Crystal  Space group  System  Method  Result
rhombohedral AgAuSSe  R3m  -  PW91  density of states N(E) averaged over approximately EF ± 0.2 eV 0.779 states/eV per atom; mean Fermi speed 4.843 10⁵ m/s
orthorhombic In₂AlGaAsSb₃  Amm2  -  MACE-MPA-0 (machine-learned potential)  atomic volume 31 Å^3/atom
PdSe2  Pa-3  (001) surface, 12.5 Å film  GGA-PBE  density of states N(E) averaged over approximately EF ± 0.2 eV 0.452 states/eV per atom
AlPb  C2/m  -  GGA-PBEsol  min. internuclear distance 2.798 angstrom